Calculations on AsNOSi$_{2}$ (#4) with hybrid DFT (HSE06) yield an average distance from N to its 3 nearest neighbors of 1.759 Å and an average distance from As to its 3 nearest neighbors of 2.318 Å.